Calculated properties

optB86b-vdW run on YCuS2 (P3m1) (remark: doubtful: it includes the strain energy of another functional's geometry) finished: ΔE relative to C2/m = 2.42 meV/atom
PET-OMAD-S (machine-learned potential) run on CuAsSe4 (I-4) finished: ΔE relative to C2/m = 154.4 meV/atom
OFR2 run on NbTe2 (niobium ditelluride) (Pa-3) (remark: doubtful: it includes the strain energy of another functional's geometry) finished: ΔE relative to C2/m = 397.5 meV/atom
AM05 run on Nb3Cr (P4/mmm) (remark: doubtful: it includes the strain energy of another functional's geometry) finished: ΔE relative to C2/m = -16.17 meV/atom
RPA@r2SCAN run on KCl2 (Fm-3m) finished: ΔE relative to C2/m = 370.4 meV/atom
B3LYP run on CdI2-type silicon disulfide (P-3m1) (remark: doubtful: it includes the strain energy of another functional's geometry) finished: ΔE relative to C2/m = -153.9 meV/atom
RPA@r2SCAN run on CuS (copper(II) sulfide) (F-43m) finished: ΔE relative to C2/m = 9.10 meV/atom
PET-MAD-S 1.6 (machine-learned potential) run on SbSe2 (Pa-3) (remark: doubtful: it includes the strain energy of another functional's geometry) finished: ΔE relative to C2/m = 245.2 meV/atom
r2SCAN+D3(BJ) run on fluorite-type SiO2 (Fm-3m) (remark: doubtful: it includes the strain energy of another functional's geometry) finished: ΔE relative to C2/m = 1129 meV/atom
PET-OMat-S (machine-learned potential) run on SnSi2 (P6/mmm) (remark: doubtful: it relaxed to a cell whose proportions differ from the given one's by over 8%) finished: ΔE relative to C2/m = 75.56 meV/atom
RPA@r2SCAN run on CrAs2 (chromium diarsenide) (Cmc21) finished: ΔE relative to C2/m = 33.13 meV/atom
LDA run on C (carbon) (Ia-3) (remark: doubtful: it includes the strain energy of another functional's geometry) finished: ΔE relative to C2/m = 529.1 meV/atom
RPA@r2SCAN run on NiGe2 (nickel digermanide) (I4/mmm) finished: ΔE relative to C2/m = 280.1 meV/atom
MACE-MPA-0 (machine-learned potential) run on YO2 (I41/amd) finished: ΔE relative to C2/m = 399.2 meV/atom
PBEsol run on Rh2O3(II)-type gallium oxide finished: ΔE relative to C2/m = 58.33 meV/atom
RPA@r2SCAN run on zinc-blende InSb (F-43m) finished: ΔE relative to C2/m = -277.2 meV/atom
RPA@r2SCAN run on CoCl3 (cobalt(III) chloride) (R-3) finished: ΔE relative to C2/m = 2.42 meV/atom
TM run on RhCu5 (Amm2) (remark: doubtful: it includes the strain energy of another functional's geometry) finished: ΔE relative to C2/m = 22.66 meV/atom
PET-OMat-S (machine-learned potential) run on PbAs (P-3m1) (remark: doubtful: it includes the strain energy of another functional's geometry) finished: ΔE relative to C2/m = 138.0 meV/atom
r²SCAN run on monoclinic sodium antimony disulfide (C2/c), initial symmetry C2/c finished: ΔE relative to C2/m = -25.81 meV/atom
LDA (VWN) run on BiI (bismuth monoiodide) (F-43m) (remark: doubtful: it includes the strain energy of another functional's geometry) finished: ΔE relative to C2/m = 881.0 meV/atom
PET-OMat-S (machine-learned potential) run on AsS2 (Pa-3) (remark: doubtful: it includes the strain energy of another functional's geometry) finished: ΔE relative to C2/m = 280.2 meV/atom
LDA run on SrP (P63/mmc), NiAs-type starting geometry (remark: doubtful: it includes the strain energy of another functional's geometry) finished: ΔE relative to C2/m = 269.2 meV/atom
LDA run on Cu2Te (copper(I) telluride) (P21/c) finished: ΔE relative to C2/m = 61.05 meV/atom